Simulation summary

1. KYO2 [R-3m, #166]: DFT (r2SCAN) average electron effective mass 0.69 m_0
2. TiNiGe half-Heusler: DFT (PBEsol) average electron effective mass 0.88 m_0
3. beta-Li3Sb: DFT (PBEsol) average electron effective mass 0.36 m_0
4. HgAlGaS4 [I-4, #82]: DFT (PBEsol) average electron effective mass 0.21 m_0
5. rhombohedral ScCuO2: DFT-LDA average electron effective mass 0.65 m_0
6. MgBeSe2 [P3m1, #156]: DFT (PBEsol) average electron effective mass 0.21 m_0
7. PbHCl [P4/nmm], on the lattice of PbFCl: DFT (PBE) average electron effective mass 0.28 m_0
8. ordered Ga0.5Al0.5P [P3m1, #156]: PBEsol+D3 average electron effective mass 0.27 m_0
9. ordered Ga0.5Al0.5P0.5Sb0.5 [Pmm2, #25]: DFT (PBEsol) (remark: doubtful: the gap is so narrow that the bands may be inverted) average electron effective mass 0.15 m_0
10. rock-salt ZnO, pressure: 3 GPa: WC average electron effective mass 0.19 m_0; vs measured: ZnO (phase not stated) at ambient pressure: electron mass = 0.24 m_e (single crystal, bare mass, above LO phonon frequency, Faraday effect)
11. Al3P2As [Imm2, #44]: DFT-LDA (remark: doubtful) average electron effective mass 0.31 m_0
12. MgGeN2 [P3m1, #156]: DFT (PBEsol) (remark: doubtful: the gap is so narrow that the bands may be inverted) average electron effective mass 0.11 m_0